* a shorted capacitor of polar (Pca21) ZrO2 (001) between Pt(111) electrodes, 8 cation planes thick, fcc Pt strained to fit the film, abrupt single-domain model, polarization counted from cubic fluorite: PBEsol with a finer k-mesh on r2SCAN+rVV10 geometries (remark: the same calculation in HSE06 missed its lab check; the electrode is strained by up to 5.3%; an electrode reconstructed) hole Schottky barrier height with polarization pointing toward the interface 1.25 eV